Simulation summary

Q: What does r2SCAN+rVV10 give for CsCuNdTe3(001) surface [P2_1/m]?
A: The surface energy is 0.28 J/m2.

Q: What does r²SCAN give for the (331) surface of DyLuIrAu [F-43m]?
A: The surface energy is 1.25 J/m2.

Q: What does r²SCAN give for AlF4In(010) surface [Pnma]?
A: The surface energy is 0.14 J/m2.

Task: estimate the r²SCAN result for K4Mg2Si4TiZr(001) surface [P-42m].
Answer: surface energy 0.15 J/m2

Task: estimate the r²SCAN result for C3SiTi4(10-16) surface [P6_3/mmc].
Answer: surface energy 2.85 J/m2

Task: estimate the r²SCAN result for Al19Fe7Ga5(3-1-21) surface [R3] (no spin) (remark: perhaps lowered by a distortion).
Answer: surface energy 1.57 J/m2

Task: estimate the r²SCAN result for Al10F36MgNiTl2(100) surface [P-1].
Answer: surface energy 0.79 J/m2

Q: What does r²SCAN give for OPb(21-31) surface [R3]?
A: The surface energy is 0.45 J/m2.

Task: estimate the r²SCAN result for the (210) surface of Pt2TiO6 [P42/mnm] (remark: may be polar).
Answer: surface energy 1.73 J/m2

Task: estimate the r²SCAN result for CuMgS2(10-14) surface [R3m].
Answer: surface energy 0.44 J/m2

Q: What does r²SCAN give for CdCo5In10(100) surface [Pm]?
A: The surface energy is 0.77 J/m2.

Q: What does r²SCAN give for Cd2STe(110) surface [P-4m2]?
A: The surface energy is 0.38 J/m2.

Q: What does r²SCAN give for PbSr2(111) surface [Fm-3m]?
A: The surface energy is 0.40 J/m2.

Q: What does r²SCAN give for Ba2BrF7Zn2(001) surface [P2_1/m]?
A: The surface energy is 0.41 J/m2.

Q: What does r²SCAN give for LiNbO3-type O3TiZn(11-20) surface [R3c]?
A: The surface energy is 1.35 J/m2.

Task: estimate the r2SCAN+rVV10 result for P2PdRb2(100) surface [Cmcm] (remark: perhaps lowered by a distortion).
Answer: surface energy 0.47 J/m2